DFT results

| Formula | Symmetry | System | Functional | DOS near E_F (about ±0.4 eV) [states/eV per atom] |
|---|---|---|---|---|
| hexagonal Sc₃GeN₂ | P6₃/mmc | neutral vacant scandium site (3-fold site), supercell of 36 atoms | r2SCAN+SOC | 0.202 |
| trigonal CdSb₂ | P3̄m1 | - | MN12-SX | 0.382 |